[DFT-PBEsol] diamond (C), Si(i), neutral defect with 2 unpaired electrons (remark: from a small supercell, whose images affect the defect strongly): distance from Si to C (the nearest C) = 1.68 Å, stretching force constant between Si and C (the nearest C) = 27.9 eV/Å², distance from Si to C (the 2nd nearest C) = 1.72 Å, stretching force constant between Si and C (the 2nd nearest C) = 26.9 eV/Å², distance from Si to C (the 3rd to 4th nearest C) = 1.72 Å, stretching force constant between Si and C (the 3rd to 4th nearest C) = 28.6 eV/Å²
[DFT-PBEsol] 3C-SiC (space group F-43m): distance from Si to C (the 4 nearest C) = 1.89 Å, stretching force constant between Si and C (the 4 nearest C) = 10.1 eV/Å²